First-principles data

According to PBE0-D3(BJ) on r2SCAN+rVV10 geometries, one CO molecule in SiO$_2$ (amorphous) (at one supercell's bottleneck, ringed by 7 Si and 7 O atoms and centred 2.09 Å from the nearest atom of the empty host, with a closest C–O contact of 2.57 Å) (remark: not checked against measurements; a learned potential made the glass) has a barrier to permeation (highest point of the easiest path through the glass, relative to the free gas) of 0.78 eV and a barrier to diffusion (highest point of the easiest path through the glass, relative to the lowest site) of 1.08 eV.
At the r2SCAN+rVV10 level, an isolated slab with 16 metal-atom layers built from bulk P21/c Hf$_{0.5}$Zr$_{0.5}$O$_2$ in the ($\bar{1}$01) orientation (layered order with Hf and Zr each on every other plane, no surface passivation) (remark: not checked against measurements) shows a mean bond length of O bound to 2 cations (at the surface) of 2.01 Å, a mean Bader charge of O bound to 2 cations (at the surface) of -1.27 e, a mean bond length of O bound to 3 cations (at the surface) of 2.11 Å and a mean Bader charge of O bound to 3 cations (at the surface) of -1.31 e.
At the DFT-r2SCAN level, an O atom (bonded to 3 Ga; 2.81 Å from the defect) at an O vacancy holding one H (charge -1; as H on metal; the missing O was bonded to 1 In and 2 Ga; nearest metals Ga at 1.8 Å, Ga at 2.0 Å, Ga at 2.8 Å, In at 3.0 Å and Zn at 3.3 Å) in amorphous phase of In-Ga-Zn-O with 1:3:2 cation stoichiometry (remark: not checked against measurements; a learned potential made the glass; metals trap two of the electrons, and in HSE06 such forms are almost never as stable as charge +1; includes a lasting rearrangement of the glass; without the cell's charged background, about 0.2 eV higher per unit of positive charge; with the core hole its sign may differ) shows an initial-state O 1s binding-energy shift (relative to its element's mean in the defect-free film) of -0.14 eV and an initial-state O 1s binding-energy shift (relative to the same atom without the defect) of -0.08 eV.
According to DFT-r2SCAN, layered hexagonal (held flat) GaN with La on 16.7% of the cation sites (clamped to the wurtzite phase's (0001) plane at 0% biaxial strain, one quasi-random Ga40La8N48 cell) (remark: the same calculation in HSE06 missed its lab check) has a calculated band gap (counting any defect levels) of 1.32 eV.
At the PBE0-D3(BJ)//ωB97X-D3(BJ) level, dissociative electron attachment to gas-phase SbCl$_3$(OH$_2$) giving SbCl$_2$(OH$_2$)⁻ (a weakly bound complex of fragments) + Cl (remark: not checked against measurements; a ground state's spin is unsure) shows a thermochemical threshold energy at 0 K of 1.43 eV.
At the DFT-r2SCAN level, an In atom (bonded to 6 O; 3.84 Å from the defect) at an O vacancy (charge +2; the missing O was bonded to 3 In and 1 Zn; nearest metals Zn at 2.3 Å, In at 2.3 Å, In at 2.4 Å, In at 2.7 Å and Zn at 3.1 Å) in amorphous phase of In-Ga-Zn-O with 10:1:1 cation stoichiometry (remark: such values missed their lab check, which had only other elements; a learned potential made the glass) shows a quadrupole coupling C_Q of ¹¹⁵In of -247 MHz and a field-gradient asymmetry η of 0.65.
According to RPBE, diffusion of the Ni vacancy along the coincidence interface of NiAl(110) with Ta-terminated WC-type TaN(0001) (13:20 surface unit cells, twist angle 16.1°, in-plane strain in TaN of 1.5% and -0.6%) (remark: the same calculation in r2SCAN missed its lab check; an idealized interface; may depend on the cell's width) has a segregation energy from the same defect in bulk NiAl (negative if bound) of -0.39 eV.
According to r2SCAN+rVV10, a Cl atom (in Cl4Si2; bonded to Si; Cl-Si 2.11 Å; one of 3 alike) of the adsorbed product of the step N-H* + N-Si(SiCl3)Cl2* → (N)2Si(SiCl3)Cl* + HCl (earlier: Si2Cl6 binds at N-H and loses Cl as HCl; SiCl3 = trichlorosilyl) on β-Si$_3$N$_4$(0001) termination carrying 6.0 NH$_2$ + 6.0 NH per nm² (coverage = 0.67/nm2) (remark: the product may have lower forms) has a height above the adsorbate-free surface's top heavy atom of 2.3 Å.
According to B2GP-PLYP-D3(BJ)//ωB97X-D3(BJ), the gas-phase dissociative electron attachment e⁻ + Si(SH)4 → Si(SH)3⁻ + SH (remark: not checked against measurements) has a thermochemical threshold energy at 0 K of 1.43 eV.
According to DFT-PBEsol, O migration by the interstitial mechanism in alpha-Ti (space group P63/mmc) (path: the lowest for long-range travel) has a migration barrier of 2.18 eV.
At the DFT-r2SCAN level, a free-standing 1.2 nm diameter [100] nanowire of CoSi2 (space group Fm-3m) (48 atoms per repeat, as Co16Si32) shows a share of the bulk's bonds lost in the ideal cut (bonds of up to 2.76 Å) of 19 % and a share of undercoordinated atoms in the ideal cut of 58 %.
According to binary-encounter-Bethe (BEB) theory on Hartree-Fock orbitals with an ωB97M-V threshold, gaseous YBr3 (name: yttrium tribromide) (remark: not checked against measurements; Hartree-Fock's electronic state may differ from DFT's) has a total electron-impact ionization cross section at 100 eV of 14.6 Å², a total electron-impact ionization cross section at 200 eV of 11.0 Å², a total electron-impact ionization cross section at 500 eV of 6.17 Å² and a total electron-impact ionization cross section at 1000 eV of 3.68 Å².
According to ωB97M(2)//PBE0-D3(BJ), the gas-phase reaction Mo(MeCp)(CO)2(NO) + NH3 → Mo(NH2)(CO)2(NO) + MeCpH (remark: not checked against measurements; the saddle lies below the separated products; the barrier from the reactants' complex may be much higher) has an activation enthalpy at 298 K (one step, from separated reactants) of 163.5 kJ/mol.
At the transition-state theory on r2SCAN+rVV10 level, the reaction Hf(NEtMe)4 → Hf(NEtMe)3* + NEtMe* (Hf(NEtMe)4 = tetrakis(ethylmethylamido)hafnium) at a full inhibitor layer of pyridine (bound by pyridine → C5H4N* + ½ H2; 4.7 per nm²), less one molecule per cell, on clean W(110) (1.48 nm² periodic slab, gas held at 10 Pa) (remark: not checked against measurements; from a constrained structure, not a true saddle; the final products' energy is unknown; with estimated vibrations) shows a log10 of the net rate per site in s⁻¹, ignoring competing reactions (150 °C) of -34.9, a log10 of the net rate per site in s⁻¹, ignoring competing reactions (250 °C) of -29.6 and a log10 of the net rate per site in s⁻¹, ignoring competing reactions (350 °C) of -25.9.
According to HSE06 ΔSCF on r2SCAN+rVV10 geometries, an O atom (in a molecule with no bond to the surface; bonded to H and C; accepting 2 H bonds from O, donating an H bond to O) of intact adsorbed MeOH on hydroxylated α-Al$_2$O$_3$(0001) termination with 15.3 μ-OH/nm² (coverage = 0.73/nm2) has a core-level O 1s binding energy (from the vacuum level of the adsorbate-free surface, calibrated to one measured line) of 536.84 eV and a core-level O 1s binding-energy shift (relative to the substrate's own line) of 2.68 eV.
At the RPBE//r2SCAN+rVV10 level, the reaction O(surface) + Br2(g) → 2 Br(surface) + 1/2 O2(g) on initially bare monoclinic HfO2(-111), after replacing 3.1 O per nm² by 2 Br each (1.31 nm² cell) (remark: not checked against measurements) shows a mean reaction energy (from zero up to this coverage) of 0.74 eV.
According to transition-state theory on r2SCAN+rVV10, the reaction HfCp(OMe)3 → C8H13HfO3* + H* (by C-H scission; HfCp(OMe)3 = (cyclopentadienyl)trimethoxohafnium) on clean Co(0001) (0.84 nm² periodic slab, gas held at 10 Pa) (remark: this method missed its lab check on sticking probabilities; assumes that the H is carried off; crowded by its periodic images) has a log10 of the net rate per site in s⁻¹, ignoring competing reactions (150 °C) of 4.1, a log10 of the net rate per site in s⁻¹, ignoring competing reactions (250 °C) of 4.1, a log10 of the net rate per site in s⁻¹, ignoring competing reactions (350 °C) of 4.1 and a log10 of the net rate per site in s⁻¹, ignoring competing reactions (450 °C) of 4.0.
At the B3LYP-D4/C-PCM level, the aqueous cleavage of the Si-Si bond of Si(SiH3)2(OH)-SiH3 (a cluster model of silicon) by water (6 further explicit waters, in pure water, associative path) (remark: this method missed its lab check) shows a Gibbs energy rise at 25 °C (between the two points that set ωB97M-V's barrier) of 101.6 kJ/mol.
According to r2SCAN+rVV10, one Ru atom on free-standing pristine monolayer 1H-MoS$_2$, at 6% biaxial tension (at the saddle point for penetration through the sheet) has a distance from the sheet's mid-plane of 0.40 Å, a Bader charge of Ru of 0.34 e, a Hirshfeld moment of Ru of 0.17 μB, a net spin moment of 0 μB, a shortest Ru-S distance of 2.30 Å and a shortest Ru-Mo distance of 2.33 Å.
According to optB88-vdW//rev-vdW-DF2, surface decomposition of MoCl$_3$* to MoCl$_2$* + Cl* on the Si termination of tetragonal-phase MoSi$_2$(112) (remark: this method puts whole depositions too far uphill) has a reaction energy (each species adsorbed separately) of -0.45 eV.
At the DFT-r2SCAN level, an O atom (bonded to 2 In and 1 Ga; 2.79 Å from the defect) at interstitial H (charge -1; as H on metal; nearest metals In at 1.7 Å, Ga at 2.9 Å, In at 2.9 Å, Ga at 3.4 Å and Ga at 3.5 Å) in low-density amorphous InGaZnO$_4$ (5.53 g/cm³) (remark: not checked against measurements; a learned potential made the glass; usually not the lowest form at this charge; includes a lasting rearrangement of the glass; without the cell's charged background, about 0.2 eV higher per unit of positive charge; with the core hole its sign may differ) shows an initial-state O 1s binding-energy shift (relative to its element's mean in the defect-free film) of -0.04 eV and an initial-state O 1s binding-energy shift (relative to the same atom without the defect) of 0.02 eV.
According to DFT-r2SCAN, an O atom (bonded to 1 In, 1 Ga and 1 Zn; 2.78 Å from the defect) at an O vacancy holding two H (charge 0; as two H on metals; the missing O was bonded to 2 In, 1 Ga and 1 Zn; nearest metals In at 1.8 Å, Ga at 2.1 Å, Zn at 2.4 Å, In at 2.4 Å and In at 3.4 Å) in amorphous phase of In-Ga-Zn-O with 2:3:1 cation stoichiometry (remark: not checked against measurements; a learned potential made the glass; with the core hole its sign may differ) has an initial-state O 1s binding-energy shift (relative to its element's mean in the defect-free film) of -0.16 eV and an initial-state O 1s binding-energy shift (relative to the same atom without the defect) of -0.18 eV.
At the r2SCAN+rVV10 level, single Zr atom on freestanding pristine monolayer 1T-SnS$_2$ (where the atom settles on the sheet) (remark: this method missed its lab check) shows a distance from the sheet's mid-plane of 2.50 Å.
According to r2SCAN ΔSCF on r2SCAN+rVV10 geometries, a Cl atom (bonded to Si) of intact adsorbed SiMe2Cl2 on (0001) face of ruthenium with 25% of its hcp hollows filled by oxygen in a 2×2 superstructure (coverage = 0.99/nm2) (remark: not checked against measurements; at best metastable, as a reacted form is lower) has an initial-state part of the Cl 2p3/2 shift (relative to Cl bonded to Si in gaseous SiMe2Cl2, after adding the adsorbate-free surface's work function) of 0.82 eV.